First-principles data

Calculations on the (100) facet of Mg₂ZnSSe₂ (Cmc2₁) (6.2-Å-thick slab) with r2SCAN meta-GGA yield a γ_surf of 0.58 J m-2. Calculations on the (110) facet of Cd₂ZnSSe₂ (Cmc2₁) (18.6-Å-thick slab) with r²SCAN+D4 yield a γ_surf of 0.90 J m-2. With HSE06 hybrid DFT, we obtain for the (11-20) facet of BaIr (P6₃/mmc) (10.5-Å-thick slab) (remark: doubtful: it includes the strain energy of another functional's geometry) a γ_surf of 0.71 J m-2. With GGA-PBEsol, we obtain for the (010) surface of PtPdTe2Se2 (P21/c) (6.5 Å film) (remark: doubtful: this method may have relaxed the cell to another structure than the given one) a γ_surf of 0.39 J m-2. With DFT-LDA, we obtain for the (010) facet of GaS (Pnnm) (9.3-Å-thick slab) (remark: doubtful: it includes the strain energy of another functional's geometry) a γ_surf of 1.07 J m-2. Calculations on the (010) surface of SrCuMnTe3 (P21/m) (8.3 Å film) with DFT-LDA (remark: doubtful: it includes the strain energy of another functional's geometry) yield a γ_surf of 0.55 J m-2. Calculations on the (100) surface of SrAgCu (I-4m2) (8.5 Å film) with PET-MAD-S 1.6 (machine-learned potential) yield a γ_surf of 0.81 J m-2. With GGA-PBEsol, we obtain for the (010) facet of Sr₂HfBiO₆ (P2₁/c) (6.0-Å-thick slab) a γ_surf of 0.97 J m-2. With DFT-LDA, we obtain for the (110) facet of Cs₂RbAsF₆ (Fm-3m) (13.3-Å-thick slab) (remark: doubtful: it includes the strain energy of another functional's geometry) a γ_surf of 0.31 J m-2. With GGA-PBEsol, we obtain for the (100) surface of Rh3Al (I4/mmm) (5.7 Å film) a γ_surf of 2.58 J m-2. Calculations on the (010) facet of La₈AuZn₂ (C2/m) (7.8-Å-thick slab) with GGA-PBEsol yield a γ_surf of 0.91 J m-2. With PET-MAD-S 1.6 (machine-learned potential), we obtain for the (100) facet of CaPdCuGa₂ (I-4m2) (8.5-Å-thick slab) a γ_surf of 1.07 J m-2. Calculations on the (100) surface of Mg8Pd2Sn3 (Cmmm) (8.7 Å film) with r²SCAN+rVV10 (remark: doubtful: it includes the strain energy of another functional's geometry) yield a γ_surf of 0.66 J m-2. Calculations on the (11-20) facet of Co₂NiCu (R3m) (6.2-Å-thick slab) with GGA-PBEsol yield a γ_surf of 2.62 J m-2. With r2SCAN meta-GGA, we obtain for the (11-20) facet of PtNiAl₃ (P3m1) (8.2-Å-thick slab) a γ_surf of 1.70 J m-2. Calculations on the (010) facet of LaCu₂F₆ (C2/m) (4.1-Å-thick slab) with SevenNet-l3i5 (machine-learned potential) yield a γ_surf of 0.27 J m-2.